First-principles data

Q: What does PBEsol give for the (100) surface of CoNi4 [I4/m] (8.2 Å film)?
A: The surface energy is 2.98 J/m2.